| formula | space group | method | result |
|---|---|---|---|
| Ti$_3$O(20$\bar{2}$3) surface | P6$_2$22 | DFT-r2SCAN | specific surface energy 2.2 J/m² |
| Sc$_2$O$_3$(001) surface | C2/m | r2SCAN+rVV10 | specific surface energy 1.1 J/m² |
| Cu$_2$La$_2$O$_5$ | Cmcm | r2SCAN+U+rVV10 | shear modulus μ 61 GPa; E 160 GPa |
| MgTlF$_3$ fluoroperovskite | - | r2SCAN+rVV10 | calculated density 7.13 g/cm³; formation energy ΔE$_{cp}$ relative to the most competing phases -4 meV per atom; cohesive energy 4.46 eV/atom |
| Al$_2$Mg$_3$O$_6$ | R$\bar{3}$m | DFT-r2SCAN | shear modulus μ 74 GPa; E 183 GPa |
| Ti$_3$ScC$_3$N(001) surface | P4/nmm | DFT-r2SCAN | specific surface energy 1.2 J/m² |
| Zn$_{12}$Sr$_5$TlO$_{18}$ | Pm | DFT-HSE06 | net magnetic moment μ 0.0 μ_B/atom |
| AlFeB(010) surface | Cmcm | DFT-r2SCAN | specific surface energy 1.1 J/m² |